Calculated properties

TiSnSe$_4$ [C2/m], -1.2% biaxial strain parallel to (100)
functional: r²SCAN+D3(BJ)
frequency of the lowest Γ-point optical mode (negative values denote imaginary frequencies): -28.60 cm^-1

CoAsS$_4$ [C2/m]
functional: vdW-DF2
ΔH$_f$: -0.28 eV per atom

alpha-cadmium(II) sulfate, at 8 GPa
functional: PET-OMAD-S (machine-learned potential)
bulk modulus K: 113 GPa

BaIrRhO$_6$ [P312], [0001] axis strained by +1%, remaining dimensions unchanged
functional: PBEsol+DMFT
largest persistent d-electron local moment in the paramagnet: 0.052 μ_B
maximum equal-time d-shell moment: 1.275 μ_B
mass enhancement m*/m: 1.011

Ga$_5$AlP$_6$ [P31m], using the Ga$_5$AlAs$_6$ cell parameters
functional: hybrid DFT (HSE06)
calculated band-gap energy: 1.85 eV

TiSi2-type TiGe$_2$, biaxially strained by +2% in the (100) plane, cell otherwise fixed
functional: r²SCAN+D3(BJ)-ATM
electronic DOS in a window of about ±0.2 eV centered on the Fermi energy: 0.359 states/eV per atom
strain energy per atom: 12.59 meV atom⁻¹
average in-plane stress (tensile positive): 6.076 GPa

Lu$_2$C$_3$N$_6$ [R$\bar{3}$c]
functional: r²SCAN+SOC
ΔH$_f$: -0.95 eV per atom

L12 FePt$_3$ [Pm$\bar{3}$m], [110] axis strained by +3%, remaining dimensions unchanged
functional: MEAM (force field)
remark: not the ground state
frequency of the lowest Γ-point optical mode (negative values denote imaginary frequencies): 107.7 cm^-1

CsTlIn2Cl4 [P2/m]
functional: BLYP
calculated band-gap energy: 2.70 eV

Cs$_2$BeO$_2$ [I4/mmm]
functional: DFT (r2SCAN)
ΔH$_f$: -1.91 eV per atom

PbZn$_3$S$_4$ [P$\bar{4}$3m]
functional: DFT (r2SCAN)
calculated band-gap energy: 1.03 eV

ZrMo$_2$SiC$_4$ [P3m1]
functional: TM
volume: 12.7 A^3/atom

Ga$_2$B$_2$AsPSb$_2$ [C2]
functional: MS-PBEl
ΔH$_f$: 0.04 eV per atom

SnGe$_4$C [I$\bar{4}$m2], under 3 GPa pressure
functional: DFT (LDA)
volume: 18.9 A^3/atom

RbKO [F$\bar{4}$3m]
functional: MVS
energy at which optical absorption first reaches 10 per micrometre: 3.419 eV
reflectance R at λ = 589 nm: 9.067 %
refractive index n (λ = 589 nm): 1.862
imaginary part of the refractive index at 589 nm: 0.000
refractive index n (λ = 193 nm): 1.995
imaginary part of the refractive index at 193 nm: 0.619

InAl4PSb4 [R3m]
functional: MS-PBEl
ΔH$_f$: -0.20 eV per atom

CaCu2Sn [P4/mmm], on the lattice of CaPd2Sn
functional: DFT (PBEsol)
electronic DOS in a window of about ±0.2 eV centered on the Fermi energy: 0.460 states/eV per atom
Fermi-surface average of v$_F$: 7.201 10⁵ m/s
free-carrier plasma energy averaged over all directions: 7.335 eV
ab-plane unscreened plasma frequency: 6.340 eV
bare c-axis plasma frequency ω$_p$,c: 9.001 eV
direction-averaged ρλ: 8.726 10⁻¹⁶ Ω m²

Zr2V2CN [P2/m]
functional: DFT (PBEsol)
electronic DOS in a window of about ±0.2 eV centered on the Fermi energy: 0.644 states/eV per atom
G$_H$: 67.61 GPa
Hill-averaged Young's modulus: 180.5 GPa
free-carrier plasma energy averaged over all directions: 3.139 eV
direction-averaged ρλ: 14.70 10⁻¹⁶ Ω m²
polycrystalline Poisson's ratio ν (Hill average): 0.335

ZnSnCl$_6$ [R$\bar{3}$], using the CdSnCl$_6$ cell parameters
functional: DFT (r2SCAN)
remark: without LO-TO splitting
highest optical phonon frequency at Γ: 298 cm^-1

KLi$_2$F$_3$ [Immm]
functional: r²SCAN+SOC
volume: 11.4 A^3/atom

Ti$_2$SiC [P4/mmm], -0.5% axial strain in the [100] direction
functional: hybrid DFT (HSE06)
electronic DOS in a window of about ±0.2 eV centered on the Fermi energy: 0.103 states/eV per atom
strain energy per atom: 0.296 meV atom⁻¹
σ$_{uniaxial}$ (tensile > 0): -1.440 GPa

ordered Ge$_{0.125}$Si$_{0.875}$ [R3]
functional: vdW-DF-cx
electronic DOS in a window of about ±0.2 eV centered on the Fermi energy: 0.101 states/eV per atom

Ta$_2$NbCN$_2$ [Imm2]
functional: SevenNet-0 (machine-learned potential)
volume: 11.8 A^3/atom

ScPdNiIn [F$\bar{4}$3m]
functional: DFT (LDA)
frequency of the lowest Γ-point optical mode (negative values denote imaginary frequencies): 109.6 cm^-1